Formula & Space group & System & Functional & VBM depth below vacuum [eV] \\
\hline
cadmium zinc selenide Cd$_5$ZnSe$_6$ & P31m & (10-10) facet, d$_{slab}$ = 12.8 Å & r²SCAN & 6.00 \\
Al$_2$SiS & I-42d & (110) facet, d$_{slab}$ = 3.9 Å & HISS & 5.75 \\